amorphous In-Ga-Zn oxide (In:Ga:Zn = 2:3:1), In atom (bonded to 5 O; 3.52 Å from the defect) at an O vacancy holding one H (charge +1; as H on metal; the missing O was bonded to 2 In and 1 Ga; nearest metals Ga at 1.7 Å, In at 2.1 Å, In at 3.3 Å, In at 3.5 Å and Ga at 3.6 Å) by r²SCAN (remark: not checked against measurements; a learned potential made the glass; without the cell's charged background, about 0.2 eV higher per unit of positive charge; with the core hole its sign may differ) -> initial-state ΔBE(In 1s) vs. the In mean in the defect-free film 0.17 eV, ΔE_B(In 1s, initial state) with respect to the same site in the defect-free cell 0.11 eV
a-InGaZnO (In:Ga:Zn = 1:1:4), In atom (bonded to 6 O; 3.32 Å from the defect) at interstitial H (charge -1; as a hydroxyl; nearest metals Ga at 2.5 Å, In at 2.5 Å, In at 2.6 Å, In at 2.7 Å and Zn at 2.8 Å) by r²SCAN (remark: not checked against measurements; a learned potential made the glass; it may ionize in a larger cell; metals trap two of the electrons, and in HSE06 such forms are almost never as stable as charge +1; includes a lasting rearrangement of the glass; without the cell's charged background, about 0.2 eV higher per unit of positive charge; with the core hole its sign may differ) -> initial-state ΔBE(In 1s) vs. the In mean in the defect-free film 0.07 eV, ΔE_B(In 1s, initial state) with respect to the same site in the defect-free cell 0.05 eV
a-InGaZnO (In:Ga:Zn = 2:2:1), In atom (bonded to 6 O; 2.93 Å from the defect) at interstitial H (charge -1; as a hydroxyl; nearest metals In at 2.6 Å, In at 2.8 Å, In at 2.9 Å, Ga at 3.0 Å and In at 3.1 Å) by r²SCAN (remark: not checked against measurements; a learned potential made the glass; the structure isn't a minimum in HSE06; metals trap two of the electrons, and in HSE06 such forms are almost never as stable as charge +1; includes a lasting rearrangement of the glass; without the cell's charged background, about 0.2 eV higher per unit of positive charge; with the core hole its sign may differ) -> initial-state ΔBE(In 1s) vs. the In mean in the defect-free film 0.20 eV, ΔE_B(In 1s, initial state) with respect to the same site in the defect-free cell 0.44 eV
a-InGaZnO (In:Ga:Zn = 2:1:2), In atom (bonded to 6 O; 3.92 Å from the defect) at interstitial H (charge -1; as H on metal; nearest metals In at 1.9 Å, In at 2.0 Å, Zn at 3.1 Å, Zn at 3.2 Å and In at 3.3 Å) by r²SCAN (remark: not checked against measurements; a learned potential made the glass; the structure isn't a minimum in HSE06; usually not the lowest form at this charge; without the cell's charged background, about 0.2 eV higher per unit of positive charge; with the core hole its sign may differ) -> initial-state ΔBE(In 1s) vs. the In mean in the defect-free film -0.08 eV, ΔE_B(In 1s, initial state) with respect to the same site in the defect-free cell 0.31 eV
a-InZnO (In:Zn = 2:1), In atom (bonded to 5 O; 3.34 Å from the defect) at an O vacancy (charge +2; the missing O was bonded to 1 In and 3 Zn; nearest metals Zn at 2.0 Å, Zn at 2.0 Å, Zn at 2.3 Å, In at 2.7 Å and In at 3.3 Å) by r²SCAN (remark: not checked against measurements; a learned potential made the glass; without the cell's charged background, about 0.2 eV higher per unit of positive charge; with the core hole its sign may differ) -> initial-state ΔBE(In 1s) vs. the In mean in the defect-free film -0.17 eV, ΔE_B(In 1s, initial state) with respect to the same site in the defect-free cell -0.03 eV
a-InGaZnO (In:Ga:Zn = 3:1:2), In atom (bonded to 5 O; 3.54 Å from the defect) at interstitial H (charge -1; as H on metal; nearest metals Ga at 1.6 Å, In at 2.2 Å, Zn at 3.2 Å, Zn at 3.3 Å and Zn at 3.3 Å) by r²SCAN (remark: not checked against measurements; a learned potential made the glass; usually not the lowest form at this charge; without the cell's charged background, about 0.2 eV higher per unit of positive charge; with the core hole its sign may differ) -> initial-state ΔBE(In 1s) vs. the In mean in the defect-free film -0.18 eV, ΔE_B(In 1s, initial state) with respect to the same site in the defect-free cell -0.18 eV
amorphous InGaZnO4, In atom (neighbours O at 2.04, 2.08, 2.11, 2.14 and 2.19 Å; nearest metal Ga at 2.93 Å; 3.88 Å from the defect) at an O vacancy (charge +2; the missing O was bonded to 1 In and 2 Ga; nearest metals In at 2.1 Å, Ga at 2.6 Å, Ga at 2.7 Å, Ga at 2.8 Å and Zn at 3.0 Å) by r²SCAN (remark: not checked against measurements; a learned potential made the glass; includes a lasting rearrangement of the glass; without the cell's charged background, about 0.2 eV higher per unit of positive charge; with the core hole its sign may differ) -> initial-state ΔBE(In 1s) vs. the In mean in the defect-free film -0.23 eV, ΔE_B(In 1s, initial state) with respect to the same site in the defect-free cell -0.48 eV
amorphous In-Ga-Zn oxide (In:Ga:Zn = 2:1:1), In atom (bonded to 6 O; 2.66 Å from the defect) at interstitial H (charge +1; as a hydroxyl; nearest metals Zn at 2.4 Å, Ga at 2.5 Å, In at 2.6 Å, In at 2.7 Å and In at 2.7 Å) by r²SCAN (remark: not checked against measurements; a learned potential made the glass; without the cell's charged background, about 0.2 eV higher per unit of positive charge; with the core hole its sign may differ) -> initial-state ΔBE(In 1s) vs. the In mean in the defect-free film -0.05 eV, ΔE_B(In 1s, initial state) with respect to the same site in the defect-free cell 0.22 eV
a-InGaZnO (In:Ga:Zn = 4:1:1), In atom (bonded to 6 O; to 5 O without the defect; 2.60 Å from the defect) at interstitial H (charge -1; as a hydroxyl; nearest metals Zn at 2.3 Å, In at 2.5 Å, In at 2.6 Å, In at 2.6 Å and In at 2.8 Å) by r²SCAN (remark: not checked against measurements; a learned potential made the glass; it may ionize in a larger cell; metals trap two of the electrons, and in HSE06 such forms are almost never as stable as charge +1; without the cell's charged background, about 0.2 eV higher per unit of positive charge; with the core hole its sign may differ) -> initial-state ΔBE(In 1s) vs. the In mean in the defect-free film 0.23 eV, ΔE_B(In 1s, initial state) with respect to the same site in the defect-free cell 0.36 eV
amorphous In-Ga-Zn oxide (In:Ga:Zn = 1:1:2), In atom (with a share of the trapped electrons; neighbours O at 2.08, 2.31, 2.38 and 2.38 Å; nearest metal Zn at 2.53 Å; 2.63 Å from the defect) at an O vacancy (charge 0; the missing O was bonded to 2 In and 2 Zn; nearest metals Zn at 1.7 Å, In at 2.2 Å, In at 2.6 Å, Zn at 3.0 Å and Ga at 3.1 Å) by r²SCAN (remark: not checked against measurements; a learned potential made the glass; with the core hole its sign may differ) -> initial-state ΔBE(In 1s) vs. the In mean in the defect-free film 0.21 eV, ΔE_B(In 1s, initial state) with respect to the same site in the defect-free cell -0.06 eV
amorphous In-Ga-Zn oxide (In:Ga:Zn = 1:3:6), In atom (bonded to 5 O; 3.65 Å from the defect) at an O vacancy (charge 0; the missing O was bonded to 2 In, 1 Ga and 1 Zn; nearest metals Zn at 1.8 Å, In at 1.8 Å, Ga at 2.3 Å, In at 2.6 Å and Zn at 3.3 Å) by r²SCAN (remark: not checked against measurements; a learned potential made the glass; it may ionize in a larger cell; with the core hole its sign may differ) -> initial-state ΔBE(In 1s) vs. the In mean in the defect-free film -0.19 eV, ΔE_B(In 1s, initial state) with respect to the same site in the defect-free cell -0.13 eV
a-InGaZnO (In:Ga:Zn = 3:1:1), In atom (bonded to 5 O; 3.48 Å from the defect) at an O vacancy (charge +2; the missing O was bonded to 2 In, 1 Ga and 1 Zn; nearest metals Zn at 2.1 Å, In at 2.4 Å, Ga at 2.5 Å, In at 2.7 Å and Zn at 3.3 Å) by r²SCAN (remark: not checked against measurements; a learned potential made the glass; includes a lasting rearrangement of the glass; without the cell's charged background, about 0.2 eV higher per unit of positive charge; with the core hole its sign may differ) -> initial-state ΔBE(In 1s) vs. the In mean in the defect-free film 0.15 eV, ΔE_B(In 1s, initial state) with respect to the same site in the defect-free cell 0.04 eV
a-InGaZnO (In:Ga:Zn = 5:1:3), In atom (bonded to 6 O; to 5 O without the defect; 2.45 Å from the defect) at interstitial H (charge -1; as a hydroxyl; nearest metals Ga at 2.4 Å, In at 2.4 Å, In at 2.7 Å, Ga at 2.9 Å and In at 2.9 Å) by r²SCAN (remark: not checked against measurements; a learned potential made the glass; the structure isn't a minimum in HSE06; metals trap two of the electrons, and in HSE06 such forms are almost never as stable as charge +1; includes a lasting rearrangement of the glass; without the cell's charged background, about 0.2 eV higher per unit of positive charge; with the core hole its sign may differ) -> initial-state ΔBE(In 1s) vs. the In mean in the defect-free film -0.06 eV, ΔE_B(In 1s, initial state) with respect to the same site in the defect-free cell 0.08 eV
a-InGaO (In:Ga = 1:1), In atom (neighbours O at 2.09, 2.10, 2.19 and 2.19 Å; H at 1.79 Å; nearest metal In at 3.25 Å; 1.79 Å from the defect) at an O vacancy holding one H (charge -1; as H on metal; the missing O was bonded to 3 In; nearest metals In at 1.7 Å, In at 1.9 Å, In at 2.4 Å, Ga at 3.4 Å and In at 3.4 Å) by r²SCAN (remark: not checked against measurements; a learned potential made the glass; metals trap two of the electrons, and in HSE06 such forms are almost never as stable as charge +1; without the cell's charged background, about 0.2 eV higher per unit of positive charge; with the core hole its sign may differ) -> initial-state ΔBE(In 1s) vs. the In mean in the defect-free film -0.55 eV, ΔE_B(In 1s, initial state) with respect to the same site in the defect-free cell -0.18 eV
a-InZnO (In:Zn = 1:2), In atom (bonded to 5 O; 3.45 Å from the defect) at interstitial H (charge -1; as H on metal; nearest metals Zn at 1.6 Å, Zn at 1.8 Å, Zn at 2.3 Å, Zn at 3.1 Å and In at 3.3 Å) by r²SCAN (remark: not checked against measurements; a learned potential made the glass; usually not the lowest form at this charge; includes a lasting rearrangement of the glass; without the cell's charged background, about 0.2 eV higher per unit of positive charge; with the core hole its sign may differ) -> initial-state ΔBE(In 1s) vs. the In mean in the defect-free film -0.03 eV, ΔE_B(In 1s, initial state) with respect to the same site in the defect-free cell -0.22 eV
a-InGaO (In:Ga = 3:1), In atom (neighbours O at 2.17, 2.20, 2.23, 2.27, 2.30 and 2.39 Å; H at 1.97 Å; nearest metal In at 3.28 Å; 1.97 Å from the defect) at an O vacancy holding two H (charge 0; as two H on metals; the missing O was bonded to 3 In; nearest metals In at 1.9 Å, In at 2.1 Å, In at 2.1 Å, In at 3.7 Å and In at 3.7 Å) by r²SCAN (remark: not checked against measurements; a learned potential made the glass; with the core hole its sign may differ) -> initial-state ΔBE(In 1s) vs. the In mean in the defect-free film 0.36 eV, ΔE_B(In 1s, initial state) with respect to the same site in the defect-free cell 0.53 eV
amorphous In-Ga-Zn oxide (In:Ga:Zn = 10:1:1), In atom (bonded to 5 O; 3.69 Å from the defect) at interstitial H (charge +1; as a hydroxyl; nearest metals In at 2.6 Å, In at 2.6 Å, In at 3.0 Å, In at 3.1 Å and In at 3.2 Å) by r²SCAN (remark: not checked against measurements; a learned potential made the glass; includes a lasting rearrangement of the glass; without the cell's charged background, about 0.2 eV higher per unit of positive charge; with the core hole its sign may differ) -> initial-state ΔBE(In 1s) vs. the In mean in the defect-free film 0.02 eV, ΔE_B(In 1s, initial state) with respect to the same site in the defect-free cell -0.02 eV
In₂O₃ in the amorphous phase, In atom (with a share of the trapped electrons; neighbours O at 2.08, 2.13, 2.17 and 2.59 Å; nearest metal In at 2.89 Å; 1.43 Å from the defect) at an O vacancy holding one H (charge -1; as H on metal; the missing O was bonded to 3 In; nearest metals In at 1.4 Å, In at 1.9 Å, In at 2.3 Å, In at 3.1 Å and In at 3.8 Å) by r²SCAN (remark: not checked against measurements; a learned potential made the glass; metals trap two of the electrons, and in HSE06 such forms are almost never as stable as charge +1; without the cell's charged background, about 0.2 eV higher per unit of positive charge; with the core hole its sign may differ) -> initial-state ΔBE(In 1s) vs. the In mean in the defect-free film 0.46 eV, ΔE_B(In 1s, initial state) with respect to the same site in the defect-free cell 0.25 eV
a-InZnO (In:Zn = 5:1), In atom (bonded to 6 O; 2.73 Å from the defect) at interstitial H (charge +1; as a hydroxyl; nearest metals Zn at 2.6 Å, In at 2.7 Å, Zn at 2.8 Å, In at 2.9 Å and In at 3.2 Å) by r²SCAN (remark: not checked against measurements; a learned potential made the glass; without the cell's charged background, about 0.2 eV higher per unit of positive charge; with the core hole its sign may differ) -> initial-state ΔBE(In 1s) vs. the In mean in the defect-free film 0.05 eV, ΔE_B(In 1s, initial state) with respect to the same site in the defect-free cell 0.14 eV
amorphous In-Ga-Zn oxide (In:Ga:Zn = 4:2:3), In atom (bonded to 6 O; 2.78 Å from the defect) at interstitial H (charge -1; as a hydroxyl; nearest metals In at 2.6 Å, In at 2.8 Å, Zn at 2.8 Å, In at 2.9 Å and Zn at 3.0 Å) by r²SCAN (remark: not checked against measurements; a learned potential made the glass; it may ionize in a larger cell; metals trap two of the electrons, and in HSE06 such forms are almost never as stable as charge +1; without the cell's charged background, about 0.2 eV higher per unit of positive charge; with the core hole its sign may differ) -> initial-state ΔBE(In 1s) vs. the In mean in the defect-free film -0.30 eV, ΔE_B(In 1s, initial state) with respect to the same site in the defect-free cell 0.05 eV
amorphous In-Ga oxide (In:Ga = 1:2), In atom (bonded to 5 O; 3.24 Å from the defect) at an O vacancy (charge +2; the missing O was bonded to 1 In and 2 Ga; nearest metals Ga at 1.7 Å, Ga at 1.9 Å, In at 2.2 Å, In at 3.2 Å and Ga at 3.5 Å) by r²SCAN (remark: not checked against measurements; a learned potential made the glass; without the cell's charged background, about 0.2 eV higher per unit of positive charge; with the core hole its sign may differ) -> initial-state ΔBE(In 1s) vs. the In mean in the defect-free film 0.37 eV, ΔE_B(In 1s, initial state) with respect to the same site in the defect-free cell 0.10 eV
amorphous In-Ga-Zn oxide (In:Ga:Zn = 2:1:3), In atom (bonded to 5 O; to 6 O without the defect; 2.52 Å from the defect) at interstitial H (charge -1; as H on metal; nearest metals In at 1.8 Å, In at 2.5 Å, In at 2.9 Å, In at 3.2 Å and Zn at 3.3 Å) by r²SCAN (remark: not checked against measurements; a learned potential made the glass; usually not the lowest form at this charge; without the cell's charged background, about 0.2 eV higher per unit of positive charge; with the core hole its sign may differ) -> initial-state ΔBE(In 1s) vs. the In mean in the defect-free film 0.38 eV, ΔE_B(In 1s, initial state) with respect to the same site in the defect-free cell 0.03 eV
amorphous In-Ga oxide (In:Ga = 2:1), In atom (bonded to 6 O; 3.92 Å from the defect) at an O vacancy holding one H (charge +1; as H on metal; the missing O was bonded to 3 In and 1 Ga; nearest metals In at 2.1 Å, Ga at 2.1 Å, In at 2.4 Å, In at 2.6 Å and In at 3.3 Å) by r²SCAN (remark: not checked against measurements; a learned potential made the glass; without the cell's charged background, about 0.2 eV higher per unit of positive charge; with the core hole its sign may differ) -> initial-state ΔBE(In 1s) vs. the In mean in the defect-free film 0.00 eV, ΔE_B(In 1s, initial state) with respect to the same site in the defect-free cell 0.06 eV
a-InGaZnO (In:Ga:Zn = 3:2:1), In atom (bonded to 5 O and 1 H; to 6 O without the defect; 2.29 Å from the defect) at an O vacancy holding one H (charge -1; as H on metal; the missing O was bonded to 3 In and 1 Ga; nearest metals Ga at 2.0 Å, In at 2.3 Å, In at 2.3 Å, In at 2.8 Å and Zn at 3.5 Å) by r²SCAN (remark: not checked against measurements; a learned potential made the glass; it may ionize in a larger cell; metals trap two of the electrons, and in HSE06 such forms are almost never as stable as charge +1; includes a lasting rearrangement of the glass; without the cell's charged background, about 0.2 eV higher per unit of positive charge; with the core hole its sign may differ) -> initial-state ΔBE(In 1s) vs. the In mean in the defect-free film -0.04 eV, ΔE_B(In 1s, initial state) with respect to the same site in the defect-free cell 0.57 eV